Compound & Space group & Case & Theory & Remark & Result \\
\hline
hafnium silicide HfSi2 & Cmcm, #63 & 0.2 atomic percent excess hafnium & r2SCAN + transition-state theory with r2SCAN vibrations & this method missed its lab check on diffusion in compounds; a lower path may exist & Arrhenius activation energy at 300 °C of the net-transport (not tracer) diffusivity of Hf (along b) 3.75 eV; log10 of the net-transport (not tracer) diffusivity of Hf in cm²/s at 100 °C (along b) -57.0; log10 of the net-transport (not tracer) diffusivity of Hf in cm²/s at 300 °C (along b) -39.3; log10 of the net-transport (not tracer) diffusivity of Hf in cm²/s at 400 °C (along b) -34.4; prefactor of the net-transport (not tracer) diffusivity of Hf (along b) 5e-07 cm²/s; activation volume of the net-transport (not tracer) diffusivity of Hf (along b) -1.57 atomic volumes \\
intermetallic HfAl & Cmcm, #63 & 0.2 atomic percent excess aluminum & PBEsol + transition-state theory with r2SCAN vibrations & the same calculation in r2SCAN missed its lab check on diffusion in compounds; a lower path may exist & Arrhenius activation energy at 300 °C of the net-transport (not tracer) diffusivity of Hf (along c) 3.91 eV; log10 of the net-transport (not tracer) diffusivity of Hf in cm²/s at 100 °C (along c) -55.3; log10 of the net-transport (not tracer) diffusivity of Hf in cm²/s at 300 °C (along c) -37.1; log10 of the net-transport (not tracer) diffusivity of Hf in cm²/s at 400 °C (along c) -32.0 \\
hafnium silicide HfSi & Pnma, #62 & 0.2 atomic percent excess silicon & RPBE + transition-state theory with r2SCAN vibrations & the same calculation in r2SCAN missed its lab check on diffusion in compounds; a lower path may exist & Arrhenius activation energy at 300 °C of the net-transport (not tracer) diffusivity of Hf (along c) 3.30 eV; log10 of the net-transport (not tracer) diffusivity of Hf in cm²/s at 100 °C (along c) -49.6; log10 of the net-transport (not tracer) diffusivity of Hf in cm²/s at 300 °C (along c) -34.1; log10 of the net-transport (not tracer) diffusivity of Hf in cm²/s at 400 °C (along c) -29.8 \\